First-principles data

BiPtSe (P2_13, #198) | DFT (PBEsol) | phonon-limited resistivity along the most conductive direction at 300 K, including spin-orbit coupling: 50.84 uOhm cm | ratio of the largest to the smallest principal resistivity with spin-orbit coupling (SOC): 1.00 | Ziman electron-phonon resistivity at 77 K with SOC: 10.26 uOhm cm | temperature coefficient of resistivity (TCR) due to electron-phonon scattering at 300 K, including spin-orbit interaction: 0.347 % per K | Drude relaxation time at 300 K with spin-orbit coupling: 8.6 fs | unscreened plasma energy ħω_p (PBEsol, spin-orbit interaction included): 3.34 eV
ScHfGe4 (Amm2) | DFT (PBEsol) | phonon-limited resistivity along the most conductive direction at 300 K, including spin-orbit coupling: 11.85 uOhm cm | ratio of the largest to the smallest principal resistivity with spin-orbit coupling (SOC): 2.77 | Ziman electron-phonon resistivity at 77 K with SOC: 2.42 uOhm cm | temperature coefficient of resistivity (TCR) due to electron-phonon scattering at 300 K, including spin-orbit interaction: 0.368 % per K | Drude relaxation time at 300 K with spin-orbit coupling: 14.8 fs | unscreened plasma energy ħω_p (PBEsol, spin-orbit interaction included): 4.41 eV